Computed values

[LAK with a full core hole on r2SCAN geometries] a-InZnO (In:Zn = 1:1), O atom (neighbours Zn at 1.98 Å (which has 4 O), Zn at 2.10 Å (4 O), In at 2.20 Å (6 O), In at 2.31 Å (5 O)), defect-free, quenched sample 5, 1 eV broadening, energy scale calibrated to ZnO's measured peak (remark: such values missed their lab check; a learned potential made the glass): onset of the O K-edge absorption (where the cross-section reaches 0.25 Mb) = 531.59 eV, centroid of the O K-edge absorption (over 528 to 548 eV) = 538.13 eV, peak energy of the O K-edge absorption (1st of 3 peaks) = 533.4 eV, peak energy of the O K-edge absorption (2nd of 3 peaks) = 538.4 eV, peak energy of the O K-edge absorption (3rd of 3 peaks) = 546.9 eV
[r2SCAN+rVV10] α-cristobalite SiO2(101) with 4.9 single silanols per nm², W atom (in CH3F4W; bonded to 4 F and C, and to O of the surface) of the adsorbed product of the step O-WF5* + AlMe3 → O-WMeF4* + AlMe2F (earlier: WF6 binds at O-H and loses F as HF), coverage 0.61 per nm² (remark: the product may have lower forms): shortest bond length W-F = 1.85 Å, longest bond length W-F = 1.90 Å, bond length W-C = 2.11 Å, bond length W-O (to the surface) = 1.83 Å, height above the adsorbate-free surface's top heavy atom = 1.8 Å
[HSE06] rutile SnO2 in P42/mnm, vacancy of Sn, net spin 2 μB at charge -2 and 1 μB at charge -3 (remark: one charge is never the lowest (negative U); such energies were too low in their lab check): vertical photoionization energy (electron release from charge -3) = 1.69 eV, vertical emission energy if radiative (hole capture at charge -3) = 1.18 eV
[r2SCAN] cobalt aluminide (CoAl) in Pm-3m, in biaxial tension in (111), equal strains in the plane, free along its normal (remark: run without spin, though a magnetic state lies lower at the highest stress): volume change (at 12% biaxial strain) = 21.5 %, volume change (at 14% biaxial strain) = 25.6 %, volume change (at 16% biaxial strain) = 29.6 %, volume change (at 18% biaxial strain) = 33.8 %, volume change (at 20% biaxial strain) = 38.1 %, volume change (at 22% biaxial strain) = 42.5 %